Q: What does r²SCAN+rVV10 shifted to the HSE06 gap give for Ce1 Cl1 S1 (P2₁/c, monoclinic)?
A: The refractive index at 589 nm (perpendicular to the bc plane) is 2.00, the refractive index at 589 nm (along c) is 2.09 and the refractive index at 589 nm (along b) is 2.11.

Task: estimate the r²SCAN shifted to the HSE06 gap result for As1 Na3 (P6₃cm, hexagonal).
Answer: refractive index at 589 nm (across c) 3.04 and refractive index at 589 nm (along c) 3.22

Task: estimate the r²SCAN shifted to the HSE06 gap + spin-orbit coupling result for Bi2 S6 Sn1 Tl2 (P3̄1m, trigonal).
Answer: refractive index at 589 nm (across c) 4.01 and refractive index at 589 nm (along c) 3.58

Task: estimate the r²SCAN+U+rVV10 shifted to the HSE06 gap result for Br2 Cl5 Cs3 Mn2 (I4/mmm, tetragonal).
Answer: refractive index at 589 nm (across c) 1.79 and refractive index at 589 nm (along c) 1.80

Task: estimate the r²SCAN+rVV10 shifted to the HSE06 gap result for Tl(NO₃)₃·3H₂O (R3̄, rhombohedral).
Answer: refractive index at 589 nm (across c) 1.77 and refractive index at 589 nm (along c) 1.68

Q: What does r²SCAN+rVV10 shifted to the HSE06 gap give for La1 S6 Sb3 (P2₁/m, monoclinic)?
A: The refractive index at 589 nm (at 34° from a) is 3.10, the refractive index at 589 nm (along b) is 3.56 and the refractive index at 589 nm (at 44° from c) is 3.61.

Task: estimate the r²SCAN shifted to the HSE06 gap + spin-orbit coupling result for Fr1 Po2 Y1 (P6₃/mmc, hexagonal).
Answer: refractive index at 589 nm (across c) 3.61 and refractive index at 589 nm (along c) 2.94

Task: estimate the r²SCAN shifted to the HSE06 gap result for Ag1 H3 K1 Rb1 (P2₁/m, monoclinic).
Answer: refractive index at 589 nm (perpendicular to the ab plane) 1.74, refractive index at 589 nm (along a) 1.88 and refractive index at 589 nm (along b) 1.89

Q: What does r²SCAN+U shifted to the HSE06 gap give for Cr2 O7 Ti2 (C2/m, monoclinic)?
A: The refractive index at 589 nm (at 36° from c) is 2.09, the refractive index at 589 nm (along b) is 2.15 and the refractive index at 589 nm (at 27° from a) is 2.22.

Q: What does r²SCAN shifted to the HSE06 gap give for Rb2KOsO4 (I4/mmm)?
A: The refractive index at 589 nm (across c) is 2.09 and the refractive index at 589 nm (along c) is 1.71.

Q: What does r²SCAN+rVV10 shifted to the HSE06 gap give for C₄H₈Cl₂CuN₂O₄ (C2/c, monoclinic)?
A: The refractive index at 589 nm (along c) is 1.66, the refractive index at 589 nm (along b) is 1.71 and the refractive index at 589 nm (perpendicular to the bc plane) is 2.17.

Task: estimate the r²SCAN shifted to the HSE06 gap result for Cs1 F6 Ir1 (R3̄, rhombohedral).
Answer: refractive index at 589 nm (across c) 1.64 and refractive index at 589 nm (along c) 1.59

Task: estimate the r²SCAN+rVV10 shifted to the HSE06 gap result for ordered BaTe₀.₂Se₀.₈ (Immm, orthorhombic).
Answer: refractive index at 589 nm (along a) 2.38, refractive index at 589 nm (along b) 2.37 and refractive index at 589 nm (along c) 2.38

Q: What does r²SCAN+rVV10 shifted to the HSE06 gap give for C16H18FNO2 (C2)?
A: The refractive index at 589 nm (at 40° from c) is 1.66, the refractive index at 589 nm (at 44° from a) is 1.68 and the refractive index at 589 nm (along b) is 1.76.

Task: estimate the r²SCAN+rVV10 shifted to the HSE06 gap result for Na2Pb3CeSe6 (C2/m).
Answer: refractive index at 589 nm (at 20° from a) 3.35, refractive index at 589 nm (along b) 3.58 and refractive index at 589 nm (at 39° from c) 4.00

Q: What does r²SCAN shifted to the HSE06 gap + spin-orbit coupling give for Ba1 O6 Os1 Pb1 (P312, trigonal)?
A: The refractive index at 589 nm (across c) is 1.15 and the refractive index at 589 nm (along c) is 2.60.

Task: estimate the r²SCAN+rVV10 shifted to the HSE06 gap result for Cl6 S4 Zr1 (P1̄, triclinic).
Answer: refractive index at 589 nm (at 25° from c) 2.15, refractive index at 589 nm (at 57° from a) 2.89 and refractive index at 589 nm (at 36° from b) 2.99

Task: estimate the r²SCAN+rVV10 shifted to the HSE06 gap result for BaAs (P-62m).
Answer: refractive index at 589 nm (across c) 2.74 and refractive index at 589 nm (along c) 3.48

Task: estimate the r²SCAN+rVV10 shifted to the HSE06 gap result for C₁₂H₁₂N₄O₈P₂Zn₂ (P2₁/c, monoclinic).
Answer: refractive index at 589 nm (at 45° from a) 1.62, refractive index at 589 nm (along b) 1.82 and refractive index at 589 nm (at 17° from c) 1.96

Task: estimate the r²SCAN+rVV10 shifted to the HSE06 gap result for Cs2KSr2Cl7 (I4/mmm).
Answer: refractive index at 589 nm (across c) 1.59 and refractive index at 589 nm (along c) 1.60

Q: What does r²SCAN+rVV10 shifted to the HSE06 gap give for NaErCl4 (P2/c)?
A: The refractive index at 589 nm (at 38° from a) is 1.71, the refractive index at 589 nm (along b) is 1.73 and the refractive index at 589 nm (at 39° from c) is 1.74.

Q: What does r²SCAN shifted to the HSE06 gap give for K3NdV2O8 (P21/m)?
A: The refractive index at 589 nm (along b) is 1.88, the refractive index at 589 nm (at 25° from a) is 1.89 and the refractive index at 589 nm (at 24° from c) is 1.90.

Task: estimate the r²SCAN+U shifted to the HSE06 gap result for O4 Ti1 V1 (Pmn2₁, orthorhombic).
Answer: refractive index at 589 nm (along a) 2.42, refractive index at 589 nm (along b) 2.52 and refractive index at 589 nm (along c) 2.33

Task: estimate the r²SCAN shifted to the HSE06 gap result for Y6BiO12 (R-3).
Answer: refractive index at 589 nm (across c) 2.30 and refractive index at 589 nm (along c) 1.85